| crystal | system | method | remark | result |
|---|---|---|---|---|
| C2/m β-Ga2O3 as a free-standing (100) film of 6 cation layers | orientation referred to a 12.2 Å × 3.0 Å × 5.8 Å cell, 2×1 periodic cell, after adsorption of 4 HF per 35 Å² on each face | one-shot HSE06 on r2SCAN+rVV10 orbitals and geometries | not checked against measurements | surface energy (mean of both faces, relative to the crystal and free HF at 0 K) -0.72 J/m2; energy relative to the bulk β (C2/m) phase and free HF at 0 K -133.0 meV per cation; energy change from the bare film (per HF taken up, negative if favorable) -0.696 eV |
| α-In2Se3-structured Ga2Se3 single layer | at -2% biaxial strain, in a form with sixfold metals and the middle anion centred (AbCaB), on the polar form's lattice | DFT-PBEsol | not checked against measurements; the gap closes away from the polar form, so it's sensitive to the k-mesh | energy relative to the polar form 262.75 meV per 5-atom cell |
| a-SiC:H with 42 at.% H (modeled as Si40C44H60) | one triplet O2 molecule, at the minimum-energy site of one simulation cell, centre 2.24 Å from the closest atom of the guest-free glass, closest contact O···H = 2.42 Å | rev-vdW-DF2 on r2SCAN+rVV10 geometries | not checked against measurements; the glass is a bond-switching model; the search can miss sites where the gas takes an electron or reacts | solution energy (from the free gas, negative if bound) -0.08 eV |
| gas-phase reaction Sr(OiPr)2 → Sr(OiPr) + OiPr | - | a collision-limit estimate on CCSD(T)//PBE0-D3(BJ) | not checked against measurements | log10 of an upper bound on the high-pressure rate constant in s⁻¹ (200 °C) -25.1; log10 of an upper bound on the high-pressure rate constant in s⁻¹ (300 °C) -17.4; log10 of an upper bound on the high-pressure rate constant in s⁻¹ (400 °C) -12.1 |
| third transition state in the aqueous cleavage of the Si-O bond of Si(CH3)(OH)2-OSiH3 (a cluster model of a low-k organosilicate) by HF with HCl | 3 further explicit waters, etchant at 1 mol/L, its parts already together, associative path; at this point: Si-O breaks and H transfer | ωB97M-V/SMD//B3LYP-D4 | - | Si-O Wiberg bond order (bond to the leaving group) 0.27; intrinsic atomic orbital charge on the central Si 1.85 e; intrinsic atomic orbital charge on the leaving O -0.85 e |
| gas-phase dissociative electron attachment e⁻ + ZrPhCl3 → ZrCl3 + Ph⁻ | - | B2GP-PLYP-D3(BJ)//ωB97X-D3(BJ) | not checked against measurements | thermochemical threshold energy at 0 K 2.54 eV |
| beta-silicon nitride | C in an interstitial position (C_i), net magnetization 2 μB (q = 0), 1 μB (q = -1) | HISS + one-dimensional multiphonon theory with HSE06 coupling | other routes probably dominate; near or past the s-wave limit, so it only shows fast capture; such values missed their lab check badly, and real capture can be far faster | direct multiphonon capture cross-section at 300 K (hole capture at charge -1) 2.6e-17 cm² |
| freestanding (100)-oriented HfO2 thin film 6 cation layers thick, cut from the ferroelectric orthorhombic Pca2_1 phase | polar axis c, 1×2 cell, bare, doped with 1 Al for Hf and 1 interstitial H per 51 Å² cell, dopants in the outermost cation layer | PBEsol on r2SCAN+rVV10 geometries | not checked against measurements; the doped film is only metastable | solution energy (taking up corundum and H2O and giving off monoclinic HfO2) -1.055 eV per Al; change on doping in the vacuum-level step (face near the dopants minus far face) -0.20 eV |
| Al guest atoms at the symmetric (11-24)[1-100] tilt boundary of hcp Ru | with 1.55 solute atoms per square nanometre | DFT-r2SCAN | this method missed its lab check | segregation energy from its most stable site in bulk Ru (negative if bound) (most stable site) -0.52 eV |
| Gd-doped antipolar orthorhombic Pbca Hf0.5Zr0.5O2 with 18.8% Gd on the cation sites and 4.69% charge-compensating O vacancies on the O sites | zero external stress, random alloy modelled by one Hf13Zr13Gd6O61 SQS | DFT-PBEsol | not checked against measurements; the polar phase is strongly distorted; a more distorted form of the stress-free polar phase is lower; the antipolar phase is strongly distorted; a more distorted form of the stress-free antipolar phase is lower | energy relative to the polar Pca21 phase -25.8 meV per formula unit |
| substitution of Si by Mn at the coincidence interface formed by the Si-terminated (111) surface of CoSi2 and the (0001) surface of β-Si3N4 | Si replaced by a solute atom 2.3 Å from the interface, coverage one solute per 0.49 nm², 4 and 1 surface cells matched, relative rotation 0°, Si3N4 strained -1.2% and -1.2% | DFT-r2SCAN | not checked against measurements; an idealized interface, with no sites tried inside the Si3N4 | segregation energy from a substitutional site in bulk CoSi2 (negative if bound) -0.18 eV |
| isolated neutral Y–Ba atom pair | collision: head-on, energy: CM frame, electronic state: lowest found | scalar-relativistic CCSD(T) | not checked against measurements | distance of closest approach (at 10 eV) 1.938 Å; distance of closest approach (at 30 eV) 1.626 Å; distance of closest approach (at 100 eV) 1.284 Å; distance of closest approach (at 300 eV) 0.982 Å; distance of closest approach (at 1000 eV) 0.708 Å; distance of closest approach (at 3000 eV) 0.504 Å |
| formation of [Ta(C4H5NO4)(OH)3] from [TaO(OH)3(H2O)2] and C4H7NO4 in aqueous solution with release of 3 H2O | ligand, in any protonation state: iminodiacetate | ωB97M-V/C-PCM//B3LYP-D4 with no outer waters | not checked against measurements, and ωB97M-V/SMD's mean absolute error on binding constants is 8.1 log units | log10 of the equilibrium constant at 25 °C 17.9 |
| rock-salt magnesia | Al in an interstitial position (Al_i), defects of charge +3 at 1 × 10²⁰ cm⁻³, no scattering by free electrons or holes | HSE06 (partly with r2SCAN force constants) + T-matrix and Boltzmann transport | the same calculation in r2SCAN missed its lab check on dopants that give free carriers; the defect's scattering is probably a little low | lattice thermal conductivity at 200 K 42.8 W/(m K); lattice thermal conductivity at 400 K 25.6 W/(m K); lattice thermal conductivity at 600 K 18.1 W/(m K) |
| amorphous In-Ga-Zn oxide (In:Ga:Zn = 5:1:3) | O atom (of those within 4 Å) whose 1s level changes most at an O vacancy (charge +2) | r2SCAN with a full core hole | such values missed their lab check; a learned potential made the glass; some sites aren't minima in HSE06; some sites include a lasting rearrangement of the glass | onset of the O K-edge absorption (where the cross-section reaches 0.25 Mb, with 1 eV broadening, calibrated to ZnO's measured peak, mean over 16 sites) 531.55 eV; onset of the O K-edge absorption (where the cross-section reaches 0.25 Mb, with 1 eV broadening, calibrated to ZnO's measured peak, lowest of 16 sites) 530.99 eV; onset of the O K-edge absorption (where the cross-section reaches 0.25 Mb, with 1 eV broadening, calibrated to ZnO's measured peak, highest of 16 sites) 532.24 eV; scatter (1σ) of the onset of the O K-edge absorption (over 16 sites) 0.40 eV; onset of the O K-edge absorption (where the cross-section reaches 0.25 Mb, with 1 eV broadening, calibrated to ZnO's measured peak, mean over the 3 sites where it's bonded to 2 In and 2 Zn) 531.08 eV; onset of the O K-edge absorption (where the cross-section reaches 0.25 Mb, with 1 eV broadening, calibrated to ZnO's measured peak, mean over the 4 sites where it's bonded to 3 In and 1 Zn) 531.62 eV |
| SiF(ads) on δ-Ni2Si(100), Ni termination, axes chosen so that b < a < c | lateral cell area: 1.05 nm² | rev-vdW-DF2 | not checked against measurements; the surface itself rearranges; at best metastable in rev-vdW-DF2 | mean formation energy per adsorbate (15.3 per nm², against HF(g), SiH4(g) and H2(g)) -1.23 eV |
| gaseous P(O)H | name: hydridooxophosphorus | binary-encounter-Bethe (BEB) theory on Hartree-Fock orbitals with an ωB97M-V threshold | not checked against measurements | peak total electron-impact ionization cross section 4.83 Å²; electron energy at the peak of the ionization cross section 78 eV |
| rutile (titania) | substitutional Pd on the Ti site (PdTi) | G0W0@r2SCAN + r2SCAN relaxation energies | less sure for a partly filled d or f shell; a charge may not be stable; the host's gap is unsure; not converged with the cell's size; not checked against measurements | transition level above valence band (0/-1) 1.88 eV |
| Si–O scission by OH⁻(aq) at the Si(OH)2-O linkage of the ring cluster Si(OH)2O(SiH2O)2 representing strained SiO2 | 3 additional explicit water molecules, 1 M etchant, associative mechanism | PBE0-D3(BJ)/SMD//B3LYP-D4 | this method missed its lab check | Gibbs energy barrier at 25 °C (largest rise from the reactants or any minimum reached first) 60.9 kJ/mol; log10 of the Eyring rate per bond in s⁻¹ (25 °C, 1 mol/L of etchant) 2.1 |
| reaction Ti(N(CH3)2)* → Ti(CH3NCH2)* + H* on Si/Ti-terminated Ti5Si3(0001) | - | harmonic transition-state theory on RPBE//rev-vdW-DF2 | the program warned about an electronic state; its magnetic state may differ from rev-vdW-DF2's | log10 of the forward rate constant in s⁻¹ (200 °C) 12.7; log10 of the forward rate constant in s⁻¹ (300 °C) 12.7; log10 of the forward rate constant in s⁻¹ (400 °C) 12.8 |
| amorphous indium gallium zinc oxide with an atomic ratio of In:Ga:Zn = 1:1:2 | In atom (bonded to 5 O; to 6 O without the defect; 2.45 Å from the defect) at an O vacancy (charge 0; the missing O was bonded to 1 In, 1 Ga and 2 Zn; nearest metals Zn at 1.8 Å, Ga at 2.1 Å, In at 2.5 Å, Zn at 2.6 Å and Zn at 2.9 Å) | DFT-r2SCAN | such values missed their lab check, which had only other elements; a learned potential made the glass | quadrupole coupling C_Q of ¹¹⁵In 238 MHz; field-gradient asymmetry η 0.84 |
| polar orthorhombic (Pca21) HfO2 with C on 3.12% of the cation sites | stress-free, one quasi-random Hf31CO64 cell | DFT-HSE06 | - | mean static permittivity (at fixed strain) 20.2; static permittivity along the long axis a (at fixed strain) 18.1; static permittivity along b (at fixed strain) 20.8; static permittivity along the polar axis c (at fixed strain) 21.6 |
| Si(100)-(2×1), with one H on each dimer atom | etch step (*Si)SiF3 + F(g) → *Si• + SiF4(g) (F• breaking the last Si-Si back bond; once the site has reacted with 2 HF), 1.18 nm² cell | RPBE//r2SCAN+rVV10 | r2SCAN+rVV10 missed its lab check on barriers; its electronic state is in doubt; no saddle was found; semilocal DFT tends to lower or remove radicals' barriers | overall barrier (largest rise from any state to a later one, desorption included) 0.00 eV |
| gaseous PFBr2 | name: dibromofluorophosphine | binary-encounter-Bethe (BEB) theory on Hartree-Fock orbitals with an ωB97M-V threshold | not checked against measurements | electron-impact ionization rate coefficient (Maxwellian electrons, kT = 2 eV) 2.6e-16 m³/s; electron-impact ionization rate coefficient (Maxwellian electrons, kT = 3 eV) 2.4e-15 m³/s; electron-impact ionization rate coefficient (Maxwellian electrons, kT = 5 eV) 1.6e-14 m³/s; electron-impact ionization rate coefficient (Maxwellian electrons, kT = 10 eV) 8.1e-14 m³/s |